Computed values

* Ba2Zn2SiPb (P-6m2): DFT-PBEsol bulk modulus 42 GPa
* NbIr (P4/mmm): PBEsol+DMFT largest lasting moment of a d shell in the paramagnet 0.093 μB, largest instantaneous moment of a d shell 1.714 μB, mass enhancement of the quasiparticles 1.074
* Na2TlAsSe4 (I-42m): r2SCAN-L formation energy -0.64 eV per atom
* Sc4Sb3Se (Pm-3m): optB88-vdW volume 24.3 Å³ per atom